tetragonal niobium monoarsenide (NbAs) in I4_1md, (100) facet, 8.6 Å thin film by PET-OMAD-S (machine-learned potential) -> E_surf 2.36 J/m^2